Simulation summary

Task: estimate the DFT-HSE06 result for Ba₂AuO₂Cl [R3̄m].
Answer: calculated minimum direct band gap 3.52 eV

Q: What does DFT-r2SCAN give for Mn₂FeAuTe₄ [P222₁]?
A: The maximum local magnetic moment is 4.35 μ_B, the volume magnetization μ0M is 0.00 T and the ferromagnetic stabilization energy relative to the lowest competing magnetic order is -154 meV per magnetic atom.

Task: estimate the DFT-r2SCAN result for Np₂Ti [P6/mmm].
Answer: bulk modulus B0 64 GPa

Task: estimate the r2SCAN+rVV10 result for AgReS₄ [I222].
Answer: bulk modulus B0 20 GPa

Q: What does DFT-PBE give for K₂NiCoF₆ [P4/mmm]?
A: The magnetization M is 0.00 μB per atom.

Task: estimate the DFT-r2SCAN result for IrF₅ [Cmc2₁].
Answer: mean atomic volume 16.2 Å³ per atom

Task: estimate the DFT-PBE result for NaClO4 [Cmcm].
Answer: density ρ 2.20 g/cm³, energy above the lowest-energy combination of other phases 59 meV/atom and atomisation energy per atom 3.06 eV per atom
In experiments on it, the density is 2.499 g/cm³ (orthorhombic, 293 K) and the cohesive energy is 2.818 eV per atom.

Q: What does DFT-r2SCAN give for Cs4K3PdP2 [Cmcm]?
A: The density ρ is 2.03 g/cm³, the energy above the lowest-energy combination of other phases is 58 meV/atom, the atomisation energy per atom is 1.89 eV per atom and the Fermi-level density of states is 0.62 per eV per atom.

Q: What does DFT-r2SCAN give for BaSi₂S₅ [I4̄2d]?
A: The magnetization M is 0.00 μB per atom.

Q: What does DFT-r2SCAN give for Pd₂AgZn [P4/mmm]?
A: The magnetization M is 0.00 μB per atom.

Q: What does DFT-r2SCAN give for ZrCrB4 [P6/mmm]?
A: The formation enthalpy is -0.67 eV per atom.

Q: What does DFT-HSE06 give for Cs₅AuSe₂ [Imm2]?
A: The mean atomic volume is 57.3 Å³ per atom.

Task: estimate the DFT-r2SCAN result for RbRuSe2 [C2/c].
Answer: magnetization M 0.00 μB per atom

Task: estimate the r2SCAN+rVV10 result for Rb₃LaI₃Br₃ [C2/c].
Answer: magnetization M 0.00 μB per atom

Q: What does PBEsol+DMFT at 600 K give for inverse trirutile Cr₂WO₆?
A: The share of the density of states projected onto magnetic ions at the poorer gap edge in dynamical mean-field theory (0 if there is no gap or a wide band sets it) is 30 % and the DMFT average long-lived local moment per Cr atom is 2.9 μ_B.

Q: What does DFT-r2SCAN give for Ba₂Cu₄Th₃S₁₀ [Fmm2]?
A: The magnetization M is 0.00 μB per atom.

Q: What does r2SCAN+U+rVV10 give for FeInCl₃ [C2/c]?
A: The maximum local magnetic moment is 3.55 μ_B, the volume magnetization μ0M is 0.00 T and the ferromagnetic stabilization energy relative to the lowest competing magnetic order is -57 meV per magnetic atom.

Q: What does DFT-r2SCAN give for SrBC₂I [P2₁]?
A: The shear modulus of elasticity is 38 GPa and the modulus of elasticity is 88 GPa.

Q: What does DFT-r2SCAN give for KAgPdF₆ [P3m1]?
A: The magnetization M is 0.00 μB per atom.

Task: estimate the DFT-r2SCAN result for MgPo [P6₃mc].
Answer: magnetization M 0.00 μB per atom

Q: What does r2SCAN+rVV10 give for RbVBr3 [P63/mmc]?
A: The maximum local magnetic moment is 2.48 μ_B, the volume magnetization μ0M is 0.00 T and the ferromagnetic stabilization energy relative to the lowest competing magnetic order is -130 meV per magnetic atom.
When it is measured, the ordered moment is 1.5 μB (hexagonal, for V, extrapolated to 0 K).

Q: What does r2SCAN+rVV10 give for CsFeSnTe₃ [Fmmm]?
A: The calculated band-gap energy is 0.00 eV.

Task: estimate the optB86b-vdW result for Pb₂O₃ [R3c].
Answer: magnetization M 0.00 μB per atom

Q: What does DFT-PBE give for Ba₂PdO₂F₂ [I4/mmm]?
A: The formation enthalpy is -2.52 eV per atom.

Q: What does DFT-r2SCAN give for LiSr₂NiH₆ [Fm3̄m]?
A: The formation enthalpy is -0.51 eV per atom.

Q: What does DFT-r2SCAN give for MgZrS2 [P63/mmc]?
A: The shear modulus of elasticity is 70 GPa and the modulus of elasticity is 173 GPa.

Task: estimate the DFT-PBE result for CsLiAu2 [I-4m2].
Answer: density ρ 7.10 g/cm³, energy above the lowest-energy combination of other phases 222 meV/atom, atomisation energy per atom 2.32 eV per atom and Fermi-level density of states 0.01 per eV per atom

Q: What does r2SCAN+U+V (U and V by linear response) give for V₃Re₂F₁₅ [C2] (element: V)?
A: The maximum atomic moment m_max within r²SCAN+U+V is 2.27 μ_B.

Task: estimate the DFT-r2SCAN result for LiTbMgHg₄ [P4/nmm].
Answer: formation enthalpy -0.39 eV per atom

Task: estimate the r2SCAN+rVV10 result for Na₂MgH₄ [I4/mmm].
Answer: density ρ 1.46 g/cm³, energy above the lowest-energy combination of other phases 18 meV/atom and atomisation energy per atom 2.22 eV per atom

Task: estimate the r2SCAN+rVV10 result for RbAlGe₂O₆ [P1].
Answer: shear modulus of elasticity 16 GPa and modulus of elasticity 41 GPa

Q: What does DFT-r2SCAN give for Ta2Fe [I4/mcm] (no spin)?
A: The formation enthalpy is 0.04 eV per atom.